Crystal & Space group & System & Functional & Remark & Result \\
\hline
wurtzite gallium nitride & - & Ca$_\text{Ga}$-H$_\text{i}$, lowest-energy structure taken separately for each charge & HSEsol & not checked against measurements & relaxation volume in charge state 0 12.5 Å^3; formation energy sensitivity to equibiaxial tensile strain in the (001) plane for the defect with charge 0, ∂E$_{form}$/∂ε -278 meV/%; rate of change of the formation energy with uniaxial-stress tensile strain along [100], q = 0, lowest value over orientations -99 meV/%; strain derivative of the defect formation energy for uniaxial stress along [100] (tensile strain positive), charge state 0, maximum over defect orientations -90 meV/% \\
cubic ordered AlSb$_{0.75}$As$_{0.25}$ & P$\bar{4}$3m & B$_\text{As}$ defect, atomically ordered alloy & r2SCAN+rVV10 & - & Bader charge of the B atom in charge state 0 -2.78 e; Bader charge of the B atom in charge state -1 -2.85 e; Bader charge of the B atom in charge state -2 -2.90 e \\
Cu(Me-amd) + OH → Cu(CH$_{3}$NC(CH$_{2}$)NCH$_{3}$) + H$_{2}$O in the gas phase & - & Me-amd: N,N'-dimethylacetamidinate & PBE0-D3(BJ)//ωB97X-D3(BJ) & the same calculation in ωB97M-V missed its lab check on transition metals' reaction enthalpies & heat of reaction ΔH at 298 K -89.4 kJ/mol \\
gas-phase abstraction Ti(N(CH3)2)2Cl2 + SiH3 → Ti(N(CH3)2)2Cl + SiH3Cl & - & - & PBE0-D3(BJ)//ωB97X-D3(BJ) & the same calculation in ωB97M-V missed its lab check on transition metals' reaction enthalpies & heat of reaction ΔH at 298 K -15.6 kJ/mol \\
non-crystalline In-Zn oxide of metal composition In:Zn = 2:1 & - & O atom (bonded to 3 In and 1 Zn; 3.34 Å from the defect) at an O vacancy (charge 0; the missing O was bonded to 3 In; nearest metals In at 1.9 Å, In at 2.0 Å, In at 2.5 Å, Zn at 3.0 Å and Zn at 3.1 Å) & HSE06 on r2SCAN geometries & such values missed their lab check; a learned potential made the glass & ¹⁷O quadrupolar coupling constant C_Q 3.61 MHz \\
Cr at the Σ5 (001) twist GB in fcc Rh & - & one segregated atom for every 0.72 nm² of boundary & RPBE & the same calculation in r2SCAN missed its lab check & lowest segregation energy, referenced to a substitutional site in bulk Rh (negative values favour segregation) -0.09 eV \\
Si2=N• dangling bond near the Si$_{3}$N$_{4}$/polar Al$_{0.25}$Ga$_{0.75}$N interfaces & - & 5.4 Å into the a-Si$_{3}$N$_{4}$ layer from interface 1 with the (0001) metal face of Al$_{0.25}$Ga$_{0.75}$N & r²SCAN & one site in one model; the same calculation in HSE06 missed its lab check & ε(+1/0) − E$_{VBM}$, Al$_{0.25}$Ga$_{0.75}$N 0.96 eV; ε(0/-1) − E$_{VBM}$, Al$_{0.25}$Ga$_{0.75}$N 1.50 eV \\
the reaction HfCp2* → Hf(Cp)* + (Cp)* on Hf/N-terminated HfN(100) & - & - & harmonic transition-state theory on optB88-vdW//rev-vdW-DF2 & the same calculation in rev-vdW-DF2 missed its lab check on barriers; DFT didn't follow the whole path & log10 k$_{fwd}$ (s⁻¹) at 200 °C 3.4; log10 k$_{fwd}$ (s⁻¹) at 300 °C 5.2; log10 k$_{fwd}$ (s⁻¹) at 400 °C 6.5; base-10 logarithm of the per-site reverse rate constant in s⁻¹ at 300 °C and unit coverages 5.1 \\
amorphous Al$_{3}$O$_{3}$N network & - & reaction Al-O + H2 → Al-H + H-O of one molecule with one Al-O bond, a single 1.84 Å bond taken as typical, Al under attack has 3 Al–O and 1 Al–N bonds, leaving O bridges 3 Al with angles of 112° and 141° to the attacked bond & r2SCAN+rVV10 & a learned potential made the glass; the molecule falls apart with no barrier & calculated Γ-point electronic gap of the cell in the reaction's final state 3.86 eV \\
rearranged bare C54-TiSi$_{2}$(001) carrying 0.6 adsorbed N per nm² & - & reaction NH3(g) → N(surface) + 3/2 H2(g), lateral cell area of 1.57 nm² & RPBE//r2SCAN+rVV10 & not checked against measurements; a rebuilt layer, which a real surface needn't reach & integral reaction energy at this coverage, averaged from zero coverage -0.17 eV \\
C & Fd-3m & Mg on C's site next to interstitial H, charge +1, spin 1, about C3v symmetry, nucleus: C with 4 C at 1.50 to 1.60 Å and 1 Mg at 1.99 Å, 1.53 Å from the atom with the most spin, mean of 3 alike & HSE & - & smallest-magnitude principal component of the carbon-13 HFC tensor -4.24 MHz; A(¹³C) principal value (second largest in magnitude) -7.40 MHz; A(¹³C) principal value (largest in magnitude) -7.59 MHz; core-polarization contribution to the ¹³C isotropic hyperfine coupling constant 0.01 MHz \\
β-gallium oxide & C2/m & Ca$_\text{Ga}$-Si$_\text{Ga}$, charge 0, on the Ga site with 6 O at 1.94 to 2.07 Å and the Ga site with 4 O at 1.84 to 1.87 Å, atom: O with 1 Si at 1.61 Å, 1 Ga at 1.85 Å and 1 Ca at 2.23 Å, 1.6 Å from the defect & PBEsol ΔSCF on r2SCAN geometries & such values missed their lab check & ΔE$_{B}$(O 1s) relative to the same site in the perfect lattice 0.40 eV; O 1s core-level shift with respect to the site-averaged pristine bulk value 0.51 eV \\
monoclinic ZrO2 & P21/c & La on Zr's site next to Si on Zr's site, charge 0, spin 1/2, about C1 symmetry, nucleus: Zr with 7 O at 2.08 to 2.27 Å, 2.27 Å from the atom with the most spin & HSE & a lower, rearranged state exists; the isotropic part is numerically unsure by about 3 MHz; the isotropic part lacks core polarization & ⁹¹Zr Fermi contact term A$_{iso}$ 10.5 MHz \\
SiMe3(NMe2) adsorbed on AlN(0001), with three F for every four top Al atoms & - & molecular adsorption, coverage 1.00 nm⁻² & RPBE-D3//r2SCAN+rVV10 & not checked against measurements; the slab has an unscreened polarization field; a bond of the surface opens & E$_{ad}$ (negative values indicate attraction to the surface) -2.06 eV \\
(001)-oriented polar orthorhombic Hf$_{0.5}$Zr$_{0.5}$O$_{2}$ (space group Pca2_1) between short-circuited titanium-terminated TiN(111) electrodes & - & 8 cation planes thick, ordered alloy, rock-salt TiN strained to fit the film, abrupt single-domain model, polarization counted from cubic fluorite, with V in place of all the outermost cations and 1/2 O added for each outermost cation at its top interface, polarized toward the top interface, at the interface that the polarization points toward & r2SCAN+rVV10 & not checked against measurements; the film reconstructed here & out-of-plane separation Δz between the film's outermost cations and the electrode's terminating plane 2.39 Å; buckling of the interfacial electrode plane 0.21 Å; net Bader charge on the half of the electrode adjacent to the interface 10.52 e/nm²; avg. Bader charge, outermost film O -1.33 e; max. height of film O above the film's terminating cation layer 1.31 Å \\
gaseous SiH2(OSiH3) & - & name: dihydrido(siloxo)silicon & binary-encounter-Bethe (BEB) theory on G0W0 levels//ωB97X-D3(BJ) & not checked against measurements & total EI cross section (10 eV) 0.185 Å²; total EI cross section (12 eV) 0.445 Å²; total EI cross section (15 eV) 1.53 Å²; total EI cross section (20 eV) 3.91 Å²; total EI cross section (30 eV) 7.19 Å²; total EI cross section (50 eV) 9.51 Å² \\